DFT (r2SCAN) gives Al$_{31}$Si [Pm$\bar{3}$m] (spin polarization neglected) a volume of 15.8 Å³ per atom.